First-principles data

| Formula | Space group | System | Theory | Remark | Result |
|---|---|---|---|---|---|
| cubic CoSi₂ | Fm3̄m, No. 225 | randomly distributed substitutional Al on Si sites, Si-site fraction 4%, overall site fraction 2.9/100, no phonons, direction-averaged | LDA + Kubo-Greenwood on PBEsol geometries | the extrapolation to zero broadening is over 20% unsure | ρ0 3.8 μΩ-cm; concentration-normalised residual resistivity of the defects 1.3 μΩ cm per % of sites |
| cubic Cu | Fm3̄m, No. 225 | randomly distributed substitutional Ir on Cu sites, c = 2.9/100 per lattice site, no phonons, direction-averaged | r2SCAN + Kubo-Greenwood on PBEsol geometries | - | ρ0 13.8 μΩ-cm; concentration-normalised residual resistivity of the defects 4.8 μΩ cm per % of sites |
| cubic AlNi₃ | Pm3̄m, No. 221 | O atoms dispersed at random in the lattice interstices, 12.0 defects per 100 lattice sites, initialized ferromagnetically, no phonons, orientationally averaged, Mott two-current model without spin mixing | LDA + Kubo-Greenwood on PBEsol geometries | not checked against measurements; spin mixing could raise it; any ferromagnetism of this host is weak, and may not be real | ρ0 138 μΩ-cm; concentration-normalised residual resistivity of the defects 11 μΩ cm per % of sites |
| NiAl | Pm-3m | randomly placed Hf atoms on Al sites, 11.8 per 100 lattice sites, or 24% of the Al sites, atoms at rest, averaged over directions | PBEsol + Kubo-Greenwood | not fully relaxed | ρ0 75.0 μΩ-cm; concentration-normalised residual resistivity of the defects 6.4 μΩ cm per % of sites |
| amorphous Ru36Ta24C40 | - | melt-quenched, atoms at rest | r2SCAN + Kubo-Greenwood on PBEsol geometries | this method missed its lab check on glasses; some light atoms bonded to each other; a learned potential made the glass | ρ_res 217 μΩ-cm |
| tetragonal Al₂Cu | I4/mcm, No. 140 | randomly distributed substitutional Ru on Cu sites, Cu-site fraction 19%, overall site fraction 6.2/100, no phonons, direction-averaged | r2SCAN + Kubo-Greenwood on PBEsol geometries | - | ρ0 35.4 μΩ-cm; concentration-normalised residual resistivity of the defects 5.7 μΩ cm per % of sites |
| orthorhombic TiSi₂ | Fddd, No. 70 | randomly distributed substitutional Ga on Si sites, Si-site fraction 4%, overall site fraction 2.9/100, no phonons, direction-averaged | r2SCAN + Kubo-Greenwood on PBEsol geometries | the extrapolation to zero broadening is over 20% unsure | ρ0 7.8 μΩ-cm; concentration-normalised residual resistivity of the defects 2.7 μΩ cm per % of sites |
| amorphous Ta₄₈Si₁₂C₄₀ (a-Ta₄₈Si₁₂C₄₀) | - | simulated melt quench, clamped nuclei | r2SCAN + Kubo-Greenwood on PBEsol geometries | this method missed its lab check on glasses; some light atoms bonded to each other; a learned potential made the glass | ρ_res 215 μΩ-cm |